Simulation summary

We ran r2SCAN on chlorine interstitial (Cl_i) in low-density amorphous InGaZnO4, density 5.24 g/cc (at a site where it rests at charge -1 as a chloride ion, with Cl bonded to Zn at 2.37 Å, Zn at 2.53 Å, Fermi level at the conduction band minimum, against ½Cl2) (remark: a learned potential made the glass; not checked against measurements; one site in one model) and found that its energy of formation for charge state -1 is -2.09 eV.
When Hf(NH3)Cl4 adsorbed on Hf/N-terminated HfN(100) is calculated with optB88-vdW//rev-vdW-DF2 (remark: the same calculation in rev-vdW-DF2 missed its lab check; the program warned about an electronic state), the formation energy w.r.t. Hf(s) + HCl(g) + NH3(g) + H2(g) is -11.58 eV.
When amorphous indium gallium zinc oxide (In:Ga:Zn = 2:1:2 in atomic ratio) with interstitial fluorine (at a site where it rests at charge -1 as a fluoride ion, with F bonded to In at 2.14 Å, In at 2.19 Å, Fermi level at the conduction band minimum, against ½F2) is calculated with DD-PBE0 (remark: a learned potential made the glass; not checked against measurements; one site in one model), the energy of formation for charge state -1 is -3.56 eV.
We ran r2SCAN+rVV10//rev-vdW-DF2 on atomic H adsorbed on Ru(0001) precovered with 1.9 dmpd per nm² (1.59 nm² cell, dmpd: 2,4-dimethylpentadienyl) (remark: the same calculation in rev-vdW-DF2 missed its lab check on clean surfaces) and found that its energy of formation from H2(g) is -0.56 eV.